Calculated properties

compound; space group; expt.; functional; theoretical density [g/cm^3]; unit-cell parameter b [Å]
S; C2/m; S (Fddd): density 2 g/cm³ (293 K, crystalline); PBE; 2.672; 3.566